First-principles data

| formula | symmetry | theory | mean atomic volume [A^3/atom] |
|---|---|---|---|
| YGdMg10 | C2/m | MACE-MPA-0 (machine-learned potential) | 24.8 |